DFT results

wurtzite AlN (P6₃mc, #186), Cr dopant on an Al site, charge 0, spin 3/2, about Cs symmetry, nucleus: Al with 4 N at 1.88 to 1.89 Å, 3.05 Å from the atom with the most spin | HSE | ²⁷Al nuclear quadrupole coupling constant (NQCC) 2.10 MHz | EFG asymmetry (V_xx − V_yy)/V_zz 0.38 | N↑ − N↓ in the atom's Voronoi cell 0.003 electrons | l = 0 projected spin population in the atom's PAW sphere 0.002 electrons | p contribution to the site's PAW-sphere spin magnetisation 0.002 electrons | atomic d spin population ρ_d (PAW sphere) 0.001 electrons